Simulation summary

According to r²SCAN, substitutional chlorine on the selenium site in ZnAlInSe4 (space group I-4, #82) (1 out of 20) has a net magnetic moment of the simulation cell (spin only) of 1 Bohr magnetons and a largest atomic spin magnetic moment of 0.200 Bohr magnetons.

According to PBE, substitutional carbon on the nitrogen site in rock salt aluminum nitride (doped with 6.25% carbon) (remark: doubtful) has a net magnetic moment of the simulation cell (spin only) of 0.342 Bohr magnetons and a largest atomic spin magnetic moment of 0.111 Bohr magnetons.

At the PBE+D3 level, a neutral Mg vacancy in MgZnSiO4 (space group Imma) (28-atom cell) (remark: doubtful: the moment doesn't fit the electron count, so bands are partly filled on this k-mesh) shows a net magnetic moment of the simulation cell (spin only) of 1.47 Bohr magnetons and a largest atomic spin magnetic moment of 0.163 Bohr magnetons.

At the PBEsol level, a neutral Sb vacancy in Al3As2Sb (space group Imm2) (30-atom cell) (remark: doubtful: the moment doesn't fit the electron count, so bands are partly filled on this k-mesh) shows a net magnetic moment of the simulation cell (spin only) of 0.556 Bohr magnetons and a largest atomic spin magnetic moment of 0.030 Bohr magnetons.

At the r²SCAN level, a neutral Al-on-P antisite in AlPS4 (space group I-4) (30-atom cell) shows a net magnetic moment of the simulation cell (spin only) of 1.999 Bohr magnetons and a largest atomic spin magnetic moment of 0.277 Bohr magnetons.

At the mBJ level, Te substituting for Cl (next to 6 K) in CsK5Cl6 (space group C2/m) (8.33% Te) (remark: doubtful) shows a net magnetic moment of the simulation cell (spin only) of 1 Bohr magnetons and a largest atomic spin magnetic moment of 0.487 Bohr magnetons.

According to r2SCAN+rVV10, In substituting for Sn in 1T-SnSe2 (space group P-3m1) (1 in 9) (remark: doubtful) has a net magnetic moment of the simulation cell (spin only) of 0.500 Bohr magnetons and a largest atomic spin magnetic moment of 0.060 Bohr magnetons.

At the r²SCAN level, substitutional gold on the magnesium site (site 2 of 2) in HT-clinoenstatite magnesium metasilicate (1 out of 8) shows a net magnetic moment of the simulation cell (spin only) of 1 Bohr magnetons and a largest atomic spin magnetic moment of 0.577 Bohr magnetons.

According to LDA, a neutral titanium-on-phosphorus antisite in TiPBr (space group P3m1, #156) (supercell of 27 atoms) (remark: doubtful) has a net magnetic moment of the simulation cell (spin only) of 0.000 Bohr magnetons and a largest atomic spin magnetic moment of 0.000 Bohr magnetons.

At the LDA level, S substituting for N (site 1 of 2) in BN (space group P-6m2) (1 in 18) (remark: doubtful: the cell's symmetry or starting geometry may have kept it from a lower structure) shows a net magnetic moment of the simulation cell (spin only) of 0.312 Bohr magnetons and a largest atomic spin magnetic moment of 0.013 Bohr magnetons.

At the AM05 level, substitutional phosphorus on the sulfur site (site 2 of 4) in Zn5S4Te (space group Cm, #8) (1 out of 12) (remark: doubtful) shows a net magnetic moment of the simulation cell (spin only) of 0.001 Bohr magnetons and a largest atomic spin magnetic moment of 0.000 Bohr magnetons.

At the SCAN level, Mo substituting for Ta in TaVO5 (space group Pnma) (1 in 4) (remark: doubtful) shows a net magnetic moment of the simulation cell (spin only) of 0.417 Bohr magnetons and a largest atomic spin magnetic moment of 0.224 Bohr magnetons.

According to AM05, a neutral Ag-on-Sc antisite in ScAgO2 (space group P63/mmc) (32-atom cell) (remark: doubtful: the moment doesn't fit the electron count, so bands are partly filled on this k-mesh) has a net magnetic moment of the simulation cell (spin only) of 1.626 Bohr magnetons and a largest atomic spin magnetic moment of 0.492 Bohr magnetons.

At the PBE level, a neutral molybdenum-on-tellurium antisite (next to 3 Mo) in WMoSe2Te2 (space group P3m1, #156) (supercell of 24 atoms) shows a net magnetic moment of the simulation cell (spin only) of 2 Bohr magnetons and a largest atomic spin magnetic moment of 1.734 Bohr magnetons.

At the LDA level, a neutral Cd-on-Te antisite in CdZnSeTe (space group P3m1) (36-atom cell) (remark: doubtful: the moment doesn't fit the electron count, so bands are partly filled on this k-mesh) shows a net magnetic moment of the simulation cell (spin only) of 0.918 Bohr magnetons and a largest atomic spin magnetic moment of 0.056 Bohr magnetons.

At the PBE level, substitutional aluminum on the silicon site in willemite-II silicon nitride (1 out of 12) shows a net magnetic moment of the simulation cell (spin only) of 0.999 Bohr magnetons and a largest atomic spin magnetic moment of 0.065 Bohr magnetons.

According to AM05, a neutral vacant boron site (next to 4 P) in B3P2As (space group I-4m2, #119) (supercell of 30 atoms) (remark: doubtful) has a net magnetic moment of the simulation cell (spin only) of 0.428 Bohr magnetons and a largest atomic spin magnetic moment of 0.023 Bohr magnetons.

According to LDA, Au substituting for Mg in MgCdSn2O6 (space group R3) (1 in 4) has a net magnetic moment of the simulation cell (spin only) of 1 Bohr magnetons and a largest atomic spin magnetic moment of 0.483 Bohr magnetons.

According to r²SCAN, a neutral indium self-interstitial in EuIn2As2 (space group P6_3/mmc, #194) (supercell of 30 atoms) has a net magnetic moment of the simulation cell (spin only) of 41.57 Bohr magnetons and a largest atomic spin magnetic moment of 6.806 Bohr magnetons.

At the PBEsol level, substitutional manganese on the zinc site (site 2 of 3) in MgZnO2 (space group Cm, #8) (1 out of 6) shows a net magnetic moment of the simulation cell (spin only) of 5 Bohr magnetons and a largest atomic spin magnetic moment of 3.819 Bohr magnetons.

At the TPSS level, N substituting for O in SrCu2O2 (space group I41/amd) (12.5% N) shows a net magnetic moment of the simulation cell (spin only) of 1 Bohr magnetons and a largest atomic spin magnetic moment of 0.284 Bohr magnetons.

At the PBE level, a neutral vacant oxygen site (site 2 of 2) in ZnFe2HfO6 (space group R3, #146) (supercell of 40 atoms) shows a net magnetic moment of the simulation cell (spin only) of 0.000 Bohr magnetons and a largest atomic spin magnetic moment of 3.494 Bohr magnetons.

According to r²SCAN, substitutional rubidium on the strontium site in SrAu2O4 (space group I4_1/a, #88) (1 out of 4) has a net magnetic moment of the simulation cell (spin only) of 0.998 Bohr magnetons and a largest atomic spin magnetic moment of 0.072 Bohr magnetons.

At the PBE level, a neutral H interstitial in Al2PAs (space group R3m) (28-atom cell) (remark: doubtful: the moment doesn't fit the electron count, so bands are partly filled on this k-mesh) shows a net magnetic moment of the simulation cell (spin only) of 0.720 Bohr magnetons and a largest atomic spin magnetic moment of 0.227 Bohr magnetons.

According to WC, substitutional cesium on the barium site in BaB6 (barium hexaboride) (space group Pm-3m, #221) (1 out of 4) (remark: doubtful: the moment doesn't fit the electron count, so bands are partly filled on this k-mesh) has a net magnetic moment of the simulation cell (spin only) of 0.555 Bohr magnetons and a largest atomic spin magnetic moment of 0.024 Bohr magnetons.

According to LDA, substitutional arsenic on the silicon site (site 1 of 3) in Sn4GeSi3 (space group Pmm2, #25) (doped with 16.7% arsenic) (remark: doubtful) has a net magnetic moment of the simulation cell (spin only) of 0.156 Bohr magnetons and a largest atomic spin magnetic moment of 0.015 Bohr magnetons.

At the r2SCAN+rVV10 level, substitutional selenium on the chlorine site (site 6 of 6) in Ir2Cl3Br3 (space group Pm, #6) (1 out of 12) shows a net magnetic moment of the simulation cell (spin only) of 1 Bohr magnetons and a largest atomic spin magnetic moment of 0.330 Bohr magnetons.

According to vdW-DF-C09, a neutral vacant titanium site (site 2 of 2) in Pb3ZrTi2O9 (space group P4mm, #99) (supercell of 30 atoms) (remark: doubtful: the moment doesn't fit the electron count, so bands are partly filled on this k-mesh) has a net magnetic moment of the simulation cell (spin only) of 1.086 Bohr magnetons and a largest atomic spin magnetic moment of 0.608 Bohr magnetons.

According to PBE, a neutral vacant tin site (site 2 of 3) in SnSiC2 (space group P3m1, #156) (supercell of 36 atoms) (remark: doubtful: the moment doesn't fit the electron count, so bands are partly filled on this k-mesh) has a net magnetic moment of the simulation cell (spin only) of 1.011 Bohr magnetons and a largest atomic spin magnetic moment of 0.352 Bohr magnetons.

At the RPBE level, substitutional niobium on the zirconium site (4-fold site) in Zr3GeO8 (space group I-42m, #121) (1 out of 6) shows a net magnetic moment of the simulation cell (spin only) of 1 Bohr magnetons and a largest atomic spin magnetic moment of 0.413 Bohr magnetons.

According to HSE03, Te substituting for Cl in Sr3Fe2O5Cl2 (space group I4/mmm) (25% Te) (remark: not the ground state) has a net magnetic moment of the simulation cell (spin only) of 19 Bohr magnetons and a largest atomic spin magnetic moment of 3.790 Bohr magnetons.

According to LDA, substitutional nitrogen on the oxygen site in rutile germanium dioxide (space group P4_2/mnm, #136) (1 out of 16) has a net magnetic moment of the simulation cell (spin only) of 1 Bohr magnetons and a largest atomic spin magnetic moment of 0.534 Bohr magnetons.